Simulation summary

cubic GaP(110)/rhombohedral GeSb2Te4(0001) interface by r²SCAN+rVV10 with HSE06 band edges (remark: this method missed its lab check) → barrier height for electrons going from GeSb2Te4 to GaP 1.30 eV
trigonal BaMg2Bi2(10-11)/tetragonal PtS(110) interface by r²SCAN+rVV10 with HSE06 band edges (remark: this method missed its lab check) → barrier height for electrons going from PtS to BaMg2Bi2 0.19 eV